Calculated properties

According to HSE, a neutral N vacancy (site 2 of 5) in Al3B2N5 [R3m] (40-atom cell) has a calculated largest energy gap near the Fermi level of 1.080 eV and a calculated E_LUMO − E_HOMO of 0.000 eV.